compound; symmetry; case; method; result
LaAu; Cmcm, no. 63; (010) facet, 22.7 Å thick film; r2SCAN; surface energy 0.8 J/m2
NiAs-type SnCu; P6_3/mmc, no. 194; (10-10) facet, 7.1 Å thick film; r2SCAN; density of states within about 0.2 eV of the Fermi level 0.468 states/eV per atom